| crystal | symmetry | case | method | remark | calculated largest energy gap near the Fermi level [eV] | calculated energy separation between the highest filled and lowest empty states [eV] | net magnetic moment of the simulation cell (spin only) [Bohr magnetons] | max. atomic spin moment m_s [Bohr magnetons] |
|---|---|---|---|---|---|---|---|---|
| NaCaCrH6 | F-43m | neutral Cr vacancy, 36-atom cell | DSH | doubtful: the moment doesn't fit the electron count, so bands are partly filled on this k-mesh | 3.507 | 0.000 | 8.5 | 2.420 |